DFT results

According to BEEF-vdW, a slab cut parallel to the (001) plane of ordered Ta<sub>0.8</sub>Nb<sub>0.2</sub>C (t ≈ 9 Å, outermost Ta atoms replaced with Hf) has a WF of 3.57 eV.
At the SG4 level, the (110) facet of RhAsS (space group P2<sub>1</sub>3, cubic) (8.1-Å-thick slab) (remark: doubtful) shows a WF of 4.40 eV.
At the r2SCAN meta-GGA level, the (100) facet of Ba<sub>3</sub>IrO<sub>7</sub> (barium iridium oxide) (space group P4/mbm, tetragonal) (7.8-Å-thick slab) shows a WF of 4.77 eV.
According to DFT (PBEsol), the (110) facet of Cu<sub>2</sub>Ge<sub>3</sub>O<sub>8</sub> (space group C2/m, monoclinic) (9.7-Å-thick slab) (remark: not the ground state; doubtful: the run may have ended in a false, metastable or unconverged electronic or spin state) has a WF of 6.28 eV.
According to WC, a slab cut parallel to the (110) plane of SnAs (tin arsenide) (t ≈ 12 Å, outermost Sn atoms replaced with Al) has a WF of 4.45 eV.
According to DFT (PBEsol), the (100) facet of Ni<sub>3</sub>Cu intermetallic (space group Imm2, orthorhombic) (6.1-Å-thick slab) has a WF of 4.69 eV.
At the HSE06 hybrid DFT level, the (100) facet of ScNi<sub>2</sub>B<sub>2</sub>C (space group I4/mmm, tetragonal) (8.4-Å-thick slab) shows a WF of 4.21 eV.
At the DFT-LDA level, the (001) facet of NbW<sub>6</sub>Mo<sub>5</sub> intermetallic (space group Immm, orthorhombic) (6.7-Å-thick slab) shows a WF of 4.76 eV.
At the HSE06 hybrid DFT level, the (100) facet of MnFe<sub>2</sub>Co<sub>3</sub> intermetallic (space group Cmmm, orthorhombic) (8.3-Å-thick slab) shows a WF of 3.43 eV.
According to AM05, the (110) facet of HfCoNiIn intermetallic (space group F-43m, cubic) (8.7-Å-thick slab) has a WF of 3.90 eV.
According to TM, the (110) facet of PdAg<sub>4</sub>Sn intermetallic (space group C2/m, monoclinic) (7.6-Å-thick slab) has a WF of 4.40 eV.
According to HSE06 hybrid DFT, the (10-10) facet of FeCo<sub>5</sub> intermetallic (space group P-62m, hexagonal) (3.7-Å-thick slab) (remark: doubtful: the cells may be in different spin or electronic states, so their differences needn't come from the stated change) has a WF of 4.29 eV.
According to DFT (PBEsol), the (110) surface of TaMo8 (space group I4/mmm) (13.3 Å film) has a WF of 4.62 eV.
According to r2SCAN+SOC, the (101) facet of Nb<sub>8</sub>Au intermetallic (space group I4/mmm, tetragonal) (6.4-Å-thick slab) has a WF of 3.70 eV.
At the DFT (PBEsol) level, the (0001) facet of Sc<sub>4</sub>HfAl<sub>2</sub> intermetallic (space group R-3m, rhombohedral) (21.8-Å-thick slab) shows a WF of 2.90 eV.
At the r2SCAN+SOC level, the (100) facet of Hf<sub>2</sub>IrSi<sub>2</sub> (hafnium iridium silicide) (space group P4/mbm, tetragonal) (6.2-Å-thick slab) shows a WF of 4.15 eV.
According to DFT (PBEsol), the (010) facet of K<sub>2</sub>N<sub>2</sub>Cl (space group C2/m, monoclinic) (12.6-Å-thick slab) has a WF of 1.81 eV.
According to DFT-LDA, a slab cut parallel to the (11-20) plane of SrPtAs (strontium platinum arsenide) (thickness: approx. 11 Å, indexing: ordered cell) has a WF of 3.99 eV.
At the r2SCAN meta-GGA level, the (11-20) facet of ScCu<sub>4</sub>P<sub>2</sub> (scandium copper phosphide) (space group R-3m, rhombohedral) (5.9-Å-thick slab) shows a WF of 4.58 eV.
At the BEEF-vdW level, the (110) facet of NbRuCu intermetallic (space group I4mm, tetragonal) (9.1-Å-thick slab) shows a WF of 4.76 eV.
According to DFT (PBEsol), the (001) facet of Ti<sub>5</sub>O<sub>2</sub> (titanium oxide) (space group C2/c, monoclinic) (13.4-Å-thick slab) has a WF of 3.11 eV.
At the BEEF-vdW level, the (101) facet of Co<sub>2</sub>TlSe<sub>2</sub> (cobalt thallium selenide) (space group I4/mmm, tetragonal) (10.9-Å-thick slab) shows a WF of 4.70 eV.
At the HISS level, the (101) surface of YCu4Zn2 (space group I4/mmm) (3.9 Å film) shows a WF of 4.42 eV.
According to r2SCAN meta-GGA, a slab cut parallel to the (100) plane of ThPd<sub>2</sub>Ge<sub>2</sub> (thorium palladium germanide) (t ≈ 8 Å, outermost Ge atoms replaced with Sn) has a WF of 4.25 eV.
At the HISS level, the (10-10) facet of Sc<sub>4</sub>PdCu<sub>2</sub>Ga intermetallic (space group R-3m, rhombohedral) (5.3-Å-thick slab) shows a WF of 3.41 eV.
According to DFT-LDA, the (010) surface of ZrTi3N2 (space group Amm2) (10.4 Å film) has a WF of 3.65 eV.
At the DFT (PBEsol) level, the (10-11) facet of ZrCo<sub>6</sub>Si<sub>6</sub> (zirconium cobalt silicide) (space group P6/mmm, hexagonal) (7.3-Å-thick slab) shows a WF of 5.03 eV.
According to r2SCAN meta-GGA, the (100) facet of Nb<sub>6</sub>VPt intermetallic (space group I4/mmm, tetragonal) (4.6-Å-thick slab) has a WF of 4.32 eV.
According to HSE06 hybrid DFT, the (10-10) surface of Ta2Co3Si (space group P63/mmc) (4.2 Å film) has a WF of 4.05 eV.
At the SOGGA level, the (100) facet of Nb<sub>6</sub>WPt intermetallic (space group I4/mmm, tetragonal) (9.2-Å-thick slab) shows a WF of 4.39 eV.
At the r2SCAN meta-GGA level, the (001) surface of Mg5Pt6Al (space group Immm) (6.2 Å film) shows a WF of 4.20 eV.
At the TM level, a sheet of HfZr2STe5 (space group Cm) (1 layer) shows a WF of 4.90 eV.